Calculated properties

According to r²SCAN+rVV10, an unsupported 6-cation-layer (010) slab cleaved from ferroelectric o-ZrO2 (Pca21) (c-axis polarization, 4 H2O added to each side of the slab, in-plane cell area 27 Å²) (remark: not checked against measurements; some molecules are loosely bound and turn easily; sensitive to the arrangement of H) has a mean bond length in cation layer 1 (counted from the face with the higher vacuum level) of 2.142 Å, a mean bond length in cation layer 2 (counted from the face with the higher vacuum level) of 2.149 Å, a mean bond length in cation layer 3 (counted from the face with the higher vacuum level) of 2.148 Å, a mean bond length in cation layer 4 (counted from the face with the higher vacuum level) of 2.142 Å, a mean bond length in cation layer 5 (counted from the face with the higher vacuum level) of 2.129 Å and a mean bond length in cation layer 6 (counted from the face with the higher vacuum level) of 2.205 Å.